Simulation summary

Ge₂PdSr in Cmcm was studied in r²SCAN, where its strontium electric field gradient (Vzz) equals 2.53 ×10²¹ V/m², its ηQ(Sr) equals 0.36, its magnitude of e²qQ/h at the Sr site equals 18.7 MHz, its Sr NQR frequency ν_NQR (highest line) equals 3.08 MHz, its palladium electric field gradient (Vzz) equals -3.55 ×10²¹ V/m² and its ηQ(Pd) equals 0.73.